r²SCAN on r²SCAN+rVV10 geometries predicts that a C atom (in C5H2F6O2; bonded to 3 F and C; one of 2 alike) of reacted hexafluoroacetylacetone (enol) (turned into C6H5F6O2 (with CH3 from the slab, on Si)) on (101)-oriented α-cristobalite SiO2 with surface concentrations of 2.4 × 10¹⁴ OSi(CH3)3/cm² and 2.4 × 10¹⁴ OH/cm² (surface coverage 0.61 nm⁻²) (remark: one of several forms of this termination; other products may be lower) has a C Bader charge (ground state) of 1.84 e, a Bader charge of C with the core hole (hole charge included) of 0.85 e and a screening electrons gained by the adsorbate with the core hole (Bader count, which overstates charge transfer) of 0.13.